r2SCAN+rVV10 gives polar orthorhombic (Pca21) HfO2 with Ni on 6.25% of the cation sites and compensating vacancies on 3.12% of the O sites (stress-free, one quasi-random Hf30Ni2O62 cell) a mean net Bader charge of Ni of 1.30 e, a mean net Bader charge of Hf of 2.73 e and a mean net Bader charge of O of -1.36 e. r2SCAN+rVV10 predicts that polar orthorhombic (Pca21) HfO2 with Ni on 3.12% of the cation sites and compensating vacancies on 1.56% of the O sites (stress-free, one quasi-random Hf31NiO63 cell) has a mean net Bader charge of Ni of 1.28 e, a mean net Bader charge of Hf of 2.73 e and a mean net Bader charge of O of -1.36 e.